B on Ga's site next to Fe on Ga's site in wurtzite GaN (space group P63mc) (charge 0, C1 symmetry) was studied in r2SCAN meta-GGA, where its mean distance from B to 4 N neighbours (for the defect's B) equals 1.663 Å and its net spin moment equals 5 μB.